Simulation summary

RbPbIrH6 in F-43m | SevenNet-0 (machine-learned potential) (remark: without LO-TO splitting) | highest Γ-point phonon frequency: 1924 1/cm
Cs3AgTe in P63/m, -1% uniaxial strain along [0001] | DFT-HSE06 (remark: without LO-TO splitting) | highest Γ-point phonon frequency: 140 1/cm